Simulation summary

a single Au adatom on Au(111) under 1.5% of biaxial tension by r2SCAN+rVV10 => distance to the closest Au atom at the energetically most favorable site 2.67 Å, Δz from the clean surface's topmost atom, at the most stable binding site 1.91 Å, Bader charge at the preferred adsorption site -0.10 e, unsigned Hirshfeld spin moment of the adatom in its ground-state adsorption site 0.00 μ_B, relative energy of the hcp site with respect to the fcc site 0.061 eV